Simulation summary

crystal	symmetry	system	method	remark	result
RbC	#189	-	PBEsol	-	mean clamped-ion dielectric constant 2.844; long-wavelength index of refraction (isotropic average) 1.687; optical anisotropy Δn (n_e − n_o) 0.091
Ba4O3	#215	-	PBEsol	-	average volume per atom 30.6 Å³ per atom
ScGaAlN3	#44	+0.75% uniaxial strain along [010]	r2SCAN	-	average volume per atom 9.8 Å³ per atom
ZnHgSe2	#8	-1% uniaxial strain along [001]	HSE06	-	theoretical bandgap energy 0.95 eV
AlGaPBi	Cc	-	MS2	doubtful: it includes the strain energy of another functional's geometry	ΔH_f -0.21 eV atom⁻¹
In3AlPSb3	#160	-	MACE-MPA-0 (machine-learned potential)	-	G_H 19.02 GPa; isotropic Young's modulus in the Voigt–Reuss–Hill (VRH) scheme 50.19 GPa; elastic stiffness constant C11 76.62 GPa; elastic stiffness constant C12 33.09 GPa; elastic stiffness constant C13 28.58 GPa; elastic stiffness constant C33 82.68 GPa
BaCu2P2	I4/mmm	-	PBEsol	-	average volume per atom 18.4 Å³ per atom
SrMgS2O8	#148	-	PBEsol	-	G_H 37.66 GPa; isotropic Young's modulus in the Voigt–Reuss–Hill (VRH) scheme 93.46 GPa; elastic stiffness constant C11 125.2 GPa; elastic stiffness constant C12 39.61 GPa; elastic stiffness constant C13 37.15 GPa
CaAlNi4	#216	-	PET-OMat-S (machine-learned potential)	-	longitudinal wave velocity of the polycrystalline aggregate 5.426 km/s; transverse wave speed c_T in a polycrystalline solid 2.651 km/s; elastic Debye temperature θ_D 370.4 K
In4PAsSb2	Pmm2	at 6 GPa	PBEsol	-	average volume per atom 27.7 Å³ per atom
Zr6Ag3Al2In	#65	-	HSE06	-	ΔH_f -0.23 eV atom⁻¹
La4PAsBiSb	P2/m	-	HSE06	-	elastic Debye temperature θ_D 252.5 K
Ba2NCl	#166	-	AM05	-	theoretical minimum direct energy gap 1.033 eV
NbMoGe4	#12	-	HSE06	-	DOS near E_F (about ±0.2 eV) 0.249 states/eV per atom
ZnTlAlSe3Te	#1	-1% biaxial strain in the (001) plane	evGW@r²SCAN	-	theoretical minimum direct energy gap 1.574 eV
Li2HgSiSe2Te2	#42	-	PET-MAD-S 1.6 (machine-learned potential)	-	lowest zone-centre optic mode frequency (negative when imaginary) 26.82 cm⁻¹